Simulation summary

r²SCAN+U and HSE06 run on NiSc2SnO6 (R3) finished: band center of the strongest IR absorption = 434 cm⁻¹, integrated intensity of the strongest infrared absorption band = 2754 km/mol, summed IR intensity ΣI_IR = 8943 km/mol, maximum polar-mode LO frequency ω_LO = 713 cm⁻¹
r²SCAN+rVV10 and r²SCAN run on PNF2 (Cmc21) finished: band center of the strongest IR absorption = 1303 cm⁻¹, integrated intensity of the strongest infrared absorption band = 1296 km/mol, summed IR intensity ΣI_IR = 2703 km/mol, maximum polar-mode LO frequency ω_LO = 1482 cm⁻¹
r²SCAN run on LiAlSi4O10 (P2/c) finished: band center of the strongest IR absorption = 1066 cm⁻¹, integrated intensity of the strongest infrared absorption band = 2533 km/mol, summed IR intensity ΣI_IR = 12351 km/mol, maximum polar-mode LO frequency ω_LO = 1280 cm⁻¹
r²SCAN run on Ga6La4O15 (Ima2) finished: band center of the strongest IR absorption = 460 cm⁻¹, integrated intensity of the strongest infrared absorption band = 1672 km/mol, summed IR intensity ΣI_IR = 17572 km/mol, maximum polar-mode LO frequency ω_LO = 761 cm⁻¹
r²SCAN+rVV10 and r²SCAN run on Sr2ZnP2 (Cmc21) finished: band center of the strongest IR absorption = 236 cm⁻¹, integrated intensity of the strongest infrared absorption band = 536 km/mol, summed IR intensity ΣI_IR = 2346 km/mol, maximum polar-mode LO frequency ω_LO = 316 cm⁻¹
r²SCAN+U and HSE06 run on SnAl2FeO6 (P1) finished: band center of the strongest IR absorption = 369 cm⁻¹, integrated intensity of the strongest infrared absorption band = 961 km/mol, summed IR intensity ΣI_IR = 7749 km/mol, maximum polar-mode LO frequency ω_LO = 778 cm⁻¹
r²SCAN run on PrAlO3 (R-3c) finished: band center of the strongest IR absorption = 433 cm⁻¹, integrated intensity of the strongest infrared absorption band = 1822 km/mol, summed IR intensity ΣI_IR = 4517 km/mol, maximum polar-mode LO frequency ω_LO = 741 cm⁻¹
r²SCAN run on HgMgO2 (R-3m) finished: band center of the strongest IR absorption = 611 cm⁻¹, integrated intensity of the strongest infrared absorption band = 951 km/mol, summed IR intensity ΣI_IR = 2069 km/mol, maximum polar-mode LO frequency ω_LO = 744 cm⁻¹
r²SCAN run on magnesium monosulfide (P63mc) finished: band center of the strongest IR absorption = 338 cm⁻¹, integrated intensity of the strongest infrared absorption band = 408 km/mol, summed IR intensity ΣI_IR = 760 km/mol, maximum polar-mode LO frequency ω_LO = 434 cm⁻¹; vs measured: MgS (NaCl type, Fm-3m): zone-centre LO phonon 430 cm⁻¹
r²SCAN run on Ta2Sr4O9 (P63/m) finished: band center of the strongest IR absorption = 651 cm⁻¹, integrated intensity of the strongest infrared absorption band = 3679 km/mol, summed IR intensity ΣI_IR = 11177 km/mol, maximum polar-mode LO frequency ω_LO = 802 cm⁻¹
r²SCAN run on ZnCaBaS3 (Cmcm) finished: band center of the strongest IR absorption = 203 cm⁻¹, integrated intensity of the strongest infrared absorption band = 618 km/mol, summed IR intensity ΣI_IR = 2055 km/mol, maximum polar-mode LO frequency ω_LO = 337 cm⁻¹
r²SCAN run on HfSr6O8 (Fm-3m) finished: band center of the strongest IR absorption = 275 cm⁻¹, integrated intensity of the strongest infrared absorption band = 4856 km/mol, summed IR intensity ΣI_IR = 9827 km/mol, maximum polar-mode LO frequency ω_LO = 515 cm⁻¹
r²SCAN run on V2BaSiO8 (P-3) finished: band center of the strongest IR absorption = 852 cm⁻¹, integrated intensity of the strongest infrared absorption band = 4661 km/mol, summed IR intensity ΣI_IR = 12824 km/mol, maximum polar-mode LO frequency ω_LO = 1008 cm⁻¹
r²SCAN+rVV10 and r²SCAN run on Sr3GeS4 (Pmn21) finished: band center of the strongest IR absorption = 164 cm⁻¹, integrated intensity of the strongest infrared absorption band = 594 km/mol, summed IR intensity ΣI_IR = 3036 km/mol, maximum polar-mode LO frequency ω_LO = 313 cm⁻¹
r²SCAN run on CaPO3 (P21/c) finished: band center of the strongest IR absorption = 1088 cm⁻¹, integrated intensity of the strongest infrared absorption band = 687 km/mol, summed IR intensity ΣI_IR = 2776 km/mol, maximum polar-mode LO frequency ω_LO = 1172 cm⁻¹
r²SCAN+rVV10 and r²SCAN run on molybdenum(IV) telluride (P-6m2) finished: band center of the strongest IR absorption = 239 cm⁻¹, integrated intensity of the strongest infrared absorption band = 272 km/mol, summed IR intensity ΣI_IR = 280 km/mol, maximum polar-mode LO frequency ω_LO = 294 cm⁻¹
r²SCAN+rVV10 and r²SCAN run on MgZnTe2 (R3m) finished: band center of the strongest IR absorption = 260 cm⁻¹, integrated intensity of the strongest infrared absorption band = 316 km/mol, summed IR intensity ΣI_IR = 812 km/mol, maximum polar-mode LO frequency ω_LO = 296 cm⁻¹
r²SCAN+rVV10 and r²SCAN run on stannite SnCdAg2S4 finished: band center of the strongest IR absorption = 329 cm⁻¹, integrated intensity of the strongest infrared absorption band = 615 km/mol, summed IR intensity ΣI_IR = 1918 km/mol, maximum polar-mode LO frequency ω_LO = 356 cm⁻¹
r²SCAN run on CaSr3Ge2 (Ibam) finished: band center of the strongest IR absorption = 152 cm⁻¹, integrated intensity of the strongest infrared absorption band = 520 km/mol, summed IR intensity ΣI_IR = 1576 km/mol, maximum polar-mode LO frequency ω_LO = 207 cm⁻¹
r²SCAN+rVV10 and r²SCAN run on La2BaSe4 (I-42d) finished: band center of the strongest IR absorption = 152 cm⁻¹, integrated intensity of the strongest infrared absorption band = 422 km/mol, summed IR intensity ΣI_IR = 1983 km/mol, maximum polar-mode LO frequency ω_LO = 210 cm⁻¹
r²SCAN+rVV10 and r²SCAN run on gamma-Sr2GeSe4 finished: band center of the strongest IR absorption = 184 cm⁻¹, integrated intensity of the strongest infrared absorption band = 202 km/mol, summed IR intensity ΣI_IR = 1274 km/mol, maximum polar-mode LO frequency ω_LO = 293 cm⁻¹
r²SCAN+U and HSE06 run on NiKCs2F6 (I4/mmm) finished: band center of the strongest IR absorption = 448 cm⁻¹, integrated intensity of the strongest infrared absorption band = 706 km/mol, summed IR intensity ΣI_IR = 1642 km/mol, maximum polar-mode LO frequency ω_LO = 642 cm⁻¹
PBEsol+U run on rutile nickelous fluoride (P42/mnm) finished: band center of the strongest IR absorption = 432 cm⁻¹, integrated intensity of the strongest infrared absorption band = 320 km/mol, summed IR intensity ΣI_IR = 640 km/mol, maximum polar-mode LO frequency ω_LO = 539 cm⁻¹
r²SCAN+rVV10 and r²SCAN run on HoCsS2 (R-3m) finished: band center of the strongest IR absorption = 175 cm⁻¹, integrated intensity of the strongest infrared absorption band = 1094 km/mol, summed IR intensity ΣI_IR = 1426 km/mol, maximum polar-mode LO frequency ω_LO = 295 cm⁻¹